Calculated properties

r²SCAN run on Hf5AlPb2, (101) surface slab, t ≈ 7 Å, outermost Pb atoms replaced with Bi finished: density of states within about 0.2 eV of the Fermi energy = 0.841 states/eV per atom
GGA-PBEsol run on MoPtNi2 (100) surface (I4/mmm, No. 139), 7.5 Å slab finished: density of states within about 0.2 eV of the Fermi energy = 0.890 states/eV per atom
r²SCAN run on HfPtSi2 (010) surface (Pmn2_1, No. 31), 11.4 Å slab (remark: doubtful) finished: density of states within about 0.2 eV of the Fermi energy = 0.291 states/eV per atom
GGA-PBEsol run on Ba3CaMg (Cmcm), (001) surface, 6.2 Å film finished: density of states within about 0.2 eV of the Fermi energy = 1.325 states/eV per atom
GGA-PBEsol run on MoRu3Al2 (110) surface (P4/mmm, No. 123), 6.3 Å slab (remark: doubtful: this method may have relaxed the cell to another structure than the given one) finished: density of states within about 0.2 eV of the Fermi energy = 1.009 states/eV per atom
r2SCAN+D3(BJ)-ATM run on Sc3Ir2Zn (P4/mmm), (101) surface, 12.1 Å film finished: density of states within about 0.2 eV of the Fermi energy = 0.558 states/eV per atom
GGA-PBEsol run on WFe5Al4 (P4/mmm, No. 123) finished: density of states within about 0.2 eV of the Fermi energy = 0.944 states/eV per atom, spin polarisation in the vicinity of the Fermi level = -50.92 %, Voigt–Reuss–Hill shear modulus = 103.8 GPa, VRH-averaged elastic modulus E = 266.1 GPa, elastic stiffness c11 = 282.4 GPa, elastic stiffness c12 = 150.2 GPa
LDA run on Sc4RhAu2Ag (R-3m, No. 166) finished: density of states within about 0.2 eV of the Fermi energy = 0.805 states/eV per atom
rev-vdW-DF2 run on Ta5Se2 (I4/mmm, No. 139), atomically thin sheet, 2L finished: density of states within about 0.2 eV of the Fermi energy = 0.674 states/eV per atom
r2SCAN+SOC run on YPt2In (100) surface (P2_1/m, No. 11), 10.5 Å slab (remark: doubtful) finished: density of states within about 0.2 eV of the Fermi energy = 0.483 states/eV per atom
r²SCAN run on FeCo2 (P-3m1), (10-10) surface, 10.2 Å film finished: density of states within about 0.2 eV of the Fermi energy = 0.692 states/eV per atom, spin polarisation in the vicinity of the Fermi level = -60.22 %, maximum spin magnetic moment on a single atom = 3.189 μ_B
GGA-PBEsol run on V2MoSi (110) surface (Ama2, No. 40), 5.8 Å slab finished: density of states within about 0.2 eV of the Fermi energy = 1.219 states/eV per atom
HSEsol+SOC run on ScZrZn2 (P4/mmm) finished: density of states within about 0.2 eV of the Fermi energy = 0.561 states/eV per atom, Fermi-surface average of vF = 3.596 10⁵ m/s
GGA-PBEsol run on ScTe2 (001) surface (Immm, No. 71), 13.5 Å slab (remark: doubtful) finished: density of states within about 0.2 eV of the Fermi energy = 0.542 states/eV per atom
GGA-PBEsol run on Sc5AsSe5 (100) surface (C2/m, No. 12), 5.7 Å slab finished: density of states within about 0.2 eV of the Fermi energy = 0.489 states/eV per atom
r2SCAN+SOC run on Ba2AuSi (R3m, No. 160) finished: density of states within about 0.2 eV of the Fermi energy = 0.646 states/eV per atom, Fermi-surface average of vF = 3.282 10⁵ m/s
HSE06 run on MgSc2Co (110) surface (P4/mmm, No. 123), 4.4 Å slab finished: density of states within about 0.2 eV of the Fermi energy = 0.329 states/eV per atom, maximum spin magnetic moment on a single atom = 1.601 μ_B
GGA-PBEsol run on Ba2MgSn6 (11-20) surface (P-3m1, No. 164), 10.4 Å slab finished: density of states within about 0.2 eV of the Fermi energy = 0.468 states/eV per atom
GGA-PBEsol run on Ti6Al2O, (0001) surface slab, film thickness ~9 Å, plane indexed on the ordered lattice, Sn replacing the outermost Ti atoms finished: density of states within about 0.2 eV of the Fermi energy = 0.661 states/eV per atom
HSE06 run on CaAl4 (100) surface (I4/mmm, No. 139), 4.3 Å slab (remark: doubtful) finished: density of states within about 0.2 eV of the Fermi energy = 0.416 states/eV per atom
HISS run on HfPtGe (10-10) surface (P-62m, No. 189), 5.8 Å slab finished: density of states within about 0.2 eV of the Fermi energy = 0.560 states/eV per atom
r2SCAN+SOC run on Ti2Mo2Rh (110) surface (I4/mmm, No. 139), 4.4 Å slab finished: density of states within about 0.2 eV of the Fermi energy = 1.242 states/eV per atom
TM run on Ta2NbAl2 (101) surface (P4/mbm, No. 127), 12.4 Å slab finished: density of states within about 0.2 eV of the Fermi energy = 0.520 states/eV per atom
HSE06 run on MgAg2Zn (Fm-3m), (110) surface, 11.3 Å film finished: density of states within about 0.2 eV of the Fermi energy = 0.326 states/eV per atom
GGA-PBEsol run on BaMg2Ag2Ga2 (10-11) surface (R-3m, No. 166), 7.8 Å slab finished: density of states within about 0.2 eV of the Fermi energy = 0.544 states/eV per atom
GGA-PBEsol run on CsRh2As2 (101) surface (I4/mmm, No. 139), 11.5 Å slab finished: density of states within about 0.2 eV of the Fermi energy = 0.483 states/eV per atom
HSE06 run on Ni2Cu2Al3 (11-20) surface (R3m, No. 160), 5.4 Å slab finished: density of states within about 0.2 eV of the Fermi energy = 0.308 states/eV per atom
r2SCAN+rVV10 run on SrCaPtAu (110) surface (F-43m, No. 216), 7.6 Å slab (remark: doubtful) finished: density of states within about 0.2 eV of the Fermi energy = 0.387 states/eV per atom
r²SCAN run on CaCo2Si2, (100) film, about 10 Å thick, with Ni for the outermost Co finished: density of states within about 0.2 eV of the Fermi energy = 0.561 states/eV per atom
HSE06 run on BaAg4Sb2 (100) surface (P4_2/mnm, No. 136), 12.7 Å slab finished: density of states within about 0.2 eV of the Fermi energy = 0.229 states/eV per atom
r²SCAN run on Ta3NbC2N2 (11-20) surface (P-6m2, No. 187), 4.5 Å slab finished: density of states within about 0.2 eV of the Fermi energy = 0.705 states/eV per atom
r2SCAN+rVV10 run on Fe5Pd7 (100) surface (C2/m, No. 12), 19.8 Å slab finished: density of states within about 0.2 eV of the Fermi energy = 0.650 states/eV per atom, spin polarisation in the vicinity of the Fermi level = -59.78 %, maximum spin magnetic moment on a single atom = 3.476 μ_B